We ran PBEsol+DMFT on Al substituting for V in 1T-VSe2 [P-3m1] (1 in 9) and found that its largest local d moment surviving at long times in the paramagnet is 0.743 μ_B and its maximum equal-time d-shell moment is 1.989 μ_B. When Fe$_{10}$SnPb [C2/m, monoclinic] is calculated with SOGGA (remark: doubtful: it includes the strain energy of another functional's geometry), the E$_{form}$ is 0.1 eV per atom. We ran PBEsol on a (11-20) film of FrZnBi (about 9 Å thick, with P for the outermost Bi) and found that its calculated band-gap energy is 0.8 eV. We ran r²SCAN on a (010) film of BeZnS2 (about 7 Å thick ({110} on the underlying cubic axes), with Te for the outermost S) and found that its EA is 3.0 eV. When Al$_\text{Ga}$ in delafossite silver gallate [R$\bar{3}$m, rhombohedral] (1 out of 13) is calculated with r²SCAN, the cell parameter a is 2.976 Å, the lattice parameter c is 18.61 Å, the average bond length at the dopant site (6 nearest neighbors) is 1.929 Å and the relative change in mean atomic volume is -0.619 %. We ran PBEsol on Ga$_\text{Hg}$ in AgCuHgGeSe$_4$ [I$\bar{4}$, tetragonal] (1 out of 4) and found that its substitution energy E$_{sub}$ is -0.3 eV. When the (001) surface of Nb5Se4 [I4/m] (5.1 Å film) is calculated with MS0, the E$_{vac}$ − E$_F$ is 3.8 eV. We ran HSE06 on Y$_6$P$_3$TeSe$_2$ [P$\bar{1}$, triclinic] and found that its DOS within ~0.4 eV of E$_F$ is 0.279 states/eV per atom. We ran HSE06 on Sr$_3$MnSnO$_7$ [I4mm, tetragonal] (remark: not the ground state) and found that its total magnetic moment per atom is 0.2 μ_B/atom. When Sr$_2$ZnHg$_2$Al [P$\bar{6}$m2, hexagonal] is calculated with SG4, the DOS within ~0.4 eV of E$_F$ is 0.590 states/eV per atom. We ran r2SCAN+rVV10 on Ga$_5$As$_3$Se$_3$ [Pmm2, orthorhombic] (remark: doubtful: it includes the strain energy of another functional's geometry) and found that its E$_{form}$ is -0.5 eV per atom. When BaTa$_2$Se$_2$S$_4$ [Cm, monoclinic] is calculated with PET-MAD-S 1.6 (machine-learned potential), the G$_H$ is 14.95 GPa, the Young's modulus (Voigt–Reuss–Hill average) is 39.75 GPa, the highest Gamma-point phonon wavenumber of the calculated cell is 421.9 cm^-1, the ν (Hill average) is 0.330, the longitudinal wave speed c$_L$ in a polycrystal is 3.365 km s⁻¹ and the transverse sound velocity v$_t$ of the polycrystalline aggregate is 1.695 km s⁻¹. When the (010) face of Ta$_4$TiC$_5$ [Immm, orthorhombic] (8.8 Å thin film) is calculated with PBEsol, the DOS within ~0.2 eV of E$_F$ is 0.313 states/eV per atom. When GaAl2PSb2 [Imm2] is calculated with PET-OMat-S+D3(BJ) (machine-learned potential), the volume per atom is 26 Å³ per atom. We ran HSE06 on C$_\text{N}$ in Ba$_3$FeN$_3$ [P6$_3$/m, hexagonal] (1 out of 12) and found that its DOS within ~0.4 eV of E$_F$ is 0.119 states/eV per atom, its spin polarisation in the vicinity of the Fermi level is -28.83 %, its total spin moment m$_s$ of the cell is 0.991 μ_B and its maximum spin magnetic moment on a single atom is 1.834 μ_B. We ran r²SCAN on V$_\text{Fe}^{0}$ (site 1 of 3) in ScFe$_{12}$ [Immm, orthorhombic] (26 atoms per supercell) and found that its DOS within ~0.4 eV of E$_F$ is 0.690 states/eV per atom, its spin polarisation in the vicinity of the Fermi level is -56.26 %, its total spin moment m$_s$ of the cell is 59.37 μ_B and its maximum spin magnetic moment on a single atom is 2.927 μ_B. When Zr3Pt2NiAl3 [P-62m] is calculated with MACE-MPA-0 (machine-learned potential), the E$_{form}$ is -0.9 eV per atom. When P$_\text{C}$ in MgTi$_2$C [R3m, rhombohedral] (1 out of 7) is calculated with r2SCAN+D3(BJ), the DOS within ~0.4 eV of E$_F$ is 0.664 states/eV per atom. When Ba2Au5SbAs2 [P-4m2] is calculated with PET-OMat-S (machine-learned potential), the G$_H$ is 11.14 GPa, the Young's modulus (Voigt–Reuss–Hill average) is 31.43 GPa, the elastic constant C$_{11}$ is 86.67 GPa, the elastic constant C$_{12}$ is 40.43 GPa, the elastic constant C$_{13}$ is 49.28 GPa and the elastic constant C$_{33}$ is 75.20 GPa. When SrCaS$_4$ [P4/nbm, tetragonal] is calculated with mBEEF, the volume per atom is 23 Å³ per atom. When Ti3MoS4Se2Te2 [Cm] is calculated with rVV10, the total magnetic moment per atom is 0.1 μ_B/atom. When ZrTi$_2$TaGe$_2$ [P4mm, tetragonal] is calculated with PET-MAD-S 1.6 (machine-learned potential), the volume per atom is 17 Å³ per atom. We ran PBEsol on CoPtNi$_3$ [R3m, rhombohedral] and found that its E$_{form}$ is 0.0 eV per atom. When SrPb$_2$F$_6$ [Immm, orthorhombic] is calculated with mBEEF (remark: doubtful: it includes the strain energy of another functional's geometry), the E$_{form}$ is -3.1 eV per atom.